{"formula": "HfSSe", "case": "sheet", "xc": "HSE06@PBE", "computed smallest direct gap [eV]": 2.573}